orthorhombic CuF9Li7 (Fmm2); r²SCAN; energy of formation -2.90 eV per atom
trigonal NaO2Y (P3m1); r2SCAN+rVV10; energy of formation -3.07 eV per atom
tetragonal CoOs (P4/mmm); r²SCAN; energy of formation 0.30 eV per atom
orthorhombic F2OZr (Imma); PBE; energy of formation -3.57 eV per atom
rhombohedral Ca2O6SbY (R3); r2SCANh; energy of formation -2.93 eV per atom
CeTiGeH (P4/nmm); PBE; energy of formation -0.66 eV per atom
V3Ir5 (Amm2); PBE; energy of formation -0.50 eV per atom
Co2GeO4 (Fd-3m); PBE; energy of formation -1.07 eV per atom
tetragonal Co4Gd3Si6Zn2 (I4/mmm); r²SCAN; energy of formation -0.63 eV per atom
orthorhombic Ag2Cs4Te3 (Cmcm); r²SCAN; energy of formation -0.90 eV per atom
Ca2CoFeO6 (P21/c); r2SCAN+U; energy of formation -2.06 eV per atom
tetragonal AcAl2Si2 (I4/mmm); r²SCAN; energy of formation -0.36 eV per atom
rhombohedral C2Mn3N4O (R3m); r²SCAN; energy of formation -0.59 eV per atom
monoclinic Br4I2MoW (C2); r2SCAN+U; energy of formation -0.62 eV per atom
triclinic Na2Nb4O19Se4 (P-1); r2SCAN+rVV10; energy of formation -2.03 eV per atom
Li2CeI6 (P-31m); r2SCAN+rVV10; energy of formation -1.33 eV per atom
tetragonal LiMn2S4V (I-42m); PBE; energy of formation -0.79 eV per atom
orthorhombic CsI3Th (Imm2); r2SCAN+rVV10; energy of formation -1.34 eV per atom
orthorhombic BaIr (Pnma); r²SCAN; energy of formation -0.29 eV per atom
triclinic AuCl4PdRb (P-1); r²SCAN; energy of formation -0.99 eV per atom
trigonal AgSbSn3Te5 (P3m1); r2SCAN+rVV10; energy of formation -0.19 eV per atom
monoclinic Li4N6Sr3Ti2 (C2/m); r²SCAN; energy of formation -1.15 eV per atom
trigonal F6LiNaSi (P-31c); PBE; energy of formation -3.11 eV per atom
Ti2O3F (Amm2); r2SCANh; energy of formation -3.42 eV per atom
monoclinic KO6Ti2V (C2/m); r2SCAN+rVV10; energy of formation -3.04 eV per atom
hexagonal IrRu (P-6m2); r²SCAN; energy of formation -0.03 eV per atom
rhombohedral Ir2Se3Sn3 (R-3); PBE; energy of formation -0.37 eV per atom
rhombohedral Fe2O6S (R3m); r2SCAN+U; energy of formation -1.55 eV per atom
monoclinic K2P4S11 (C2); r2SCAN+rVV10; energy of formation -0.55 eV per atom
orthorhombic AuP (Cmcm); r²SCAN; energy of formation -0.13 eV per atom
monoclinic BeCoO6Te2 (P2_1); r2SCAN+U; energy of formation -1.52 eV per atom
monoclinic Al2N2O2Si (Pm); r²SCAN; energy of formation -2.22 eV per atom